## orthorhombic V3AsN (Cmcm)
r²SCAN results
volume scaling exponent of the magnetic moment: 5.50
hydrostatic bulk modulus: 152 GPa

## monoclinic ZrTi5 (C2/c)
r²SCAN results
volume scaling exponent of the magnetic moment: 5.00
hydrostatic bulk modulus: 99.5 GPa

## rhombohedral Ti3Co4Cu (R-3m)
r²SCAN results
volume scaling exponent of the magnetic moment: 2.36
hydrostatic bulk modulus: 166 GPa

## tetragonal Y3Ir2Pd (P4/mmm)
r²SCAN results
volume scaling exponent of the magnetic moment: 2.79
hydrostatic bulk modulus: 120 GPa

## hexagonal GdNiP (P6_3/mmc)
r²SCAN results
volume scaling exponent of the magnetic moment: 0.12
hydrostatic bulk modulus: 125 GPa

## BaAgPdF6 (P1)
r²SCAN results
volume scaling exponent of the magnetic moment: 0.01
hydrostatic bulk modulus: 57.9 GPa

## tetragonal Ba3AlO5 (I4/mcm)
r²SCAN results
volume scaling exponent of the magnetic moment: 0.26
hydrostatic bulk modulus: 77.5 GPa

## tetragonal Mn2Ni9Zn (P4/mmm)
r²SCAN results
volume scaling exponent of the magnetic moment: 0.67
hydrostatic bulk modulus: 189 GPa

## tetragonal FePt5Ag2 (I4/mmm)
r²SCAN results
volume scaling exponent of the magnetic moment: 0.25
hydrostatic bulk modulus: 198 GPa

## tetragonal CoMn2FeN4 (I-4)
r²SCAN results
volume scaling exponent of the magnetic moment: 1.27
hydrostatic bulk modulus: 168 GPa

## tetragonal V5Mn4Rh (P4/mmm)
r²SCAN results
volume scaling exponent of the magnetic moment: 1.86
hydrostatic bulk modulus: 108 GPa

## tetragonal La2Rh4AsP3 (P-4m2)
r²SCAN results
volume scaling exponent of the magnetic moment: 5.58
hydrostatic bulk modulus: 153 GPa

## orthorhombic MoCoIr2 (Cmcm)
r²SCAN results
volume scaling exponent of the magnetic moment: 1.96
hydrostatic bulk modulus: 301 GPa

## tetragonal MnPd2Zn (I4/mmm)
r²SCAN results
volume scaling exponent of the magnetic moment: 0.33
hydrostatic bulk modulus: 150 GPa

## tetragonal YScAs (I4/mmm)
r²SCAN results
volume scaling exponent of the magnetic moment: 1.83
hydrostatic bulk modulus: 79.4 GPa

## Sc3Zr2Ni2 (C2/m)
r²SCAN results
volume scaling exponent of the magnetic moment: 2.11
hydrostatic bulk modulus: 85.0 GPa